* wurtzite AlN [P63mc], Zr on Al's site, charge +1, atom: Al with 4 N at 1.88 to 1.96 Å, 4.9 Å from the defect: HSE06 ΔSCF on r2SCAN geometries (remark: such values missed their lab check, which had only other elements) binding-energy shift of the Al 2p photoemission peak from its position in the defect-free material 0.59 eV
* α-aluminum(III) oxide [#167], tantalum interstitial (Ta_{i}), charge +3, atom: Al with 3 O at 1.76 Å, 2.5 Å from the defect: r2SCAN ΔSCF (remark: such values missed their lab check, which had only other elements) binding-energy shift of the Al 2p photoemission peak from its position in the defect-free material -0.47 eV, Al 2p initial-state CLS vs. defect-free bulk 0.08 eV, core-hole screening component of the aluminum 2p XPS chemical shift vs. the defect-free crystal -0.55 eV